## CsEuSiS₄ (space group P2₁2₁2₁, No. 19), neutral S vacancy, site 4a at 0.07 0.75 0.86, S-rich
r²SCAN+rVV10 results
E_f: 0.22 eV

## La₃Ni₂Pt₂Ge₄ (space group Immm, No. 71), neutral La vacancy, site 4j at 0.5 0 0.35, La-rich
r²SCAN results
E_f: 4.53 eV

## Mn2CoGe (space group Imm2), neutral Mn vacancy, site 2b at 0 0.5 0.25, Mn-rich
r²SCAN results
E_f: 0.71 eV

## Ir₄Si₅ (space group P2₁/m, No. 11), neutral Ir vacancy, site 2e at 0.3 0.25 0.5, Ir-rich
r²SCAN results
E_f: 2.35 eV

## Ag₂Cr₂TiSe₆ (space group P3̄1m, No. 162), neutral Ag vacancy, Ag-rich
r²SCAN results
E_f: -0.13 eV

## WCoP (space group Pnma, No. 62), neutral P vacancy, P-rich
r²SCAN results
E_f: 2.64 eV

## Y2Cu2O5 (space group Pna21), neutral Y vacancy, site 4a at 0.21 0.22 0.33, Y-rich
r²SCAN results
E_f: 11.06 eV

## KV(HPO₃)₂ (space group Cmc2₁, No. 36), neutral H vacancy, site 4a at 0 0.17 0.55, H-rich
r²SCAN+U results
E_f: 1.70 eV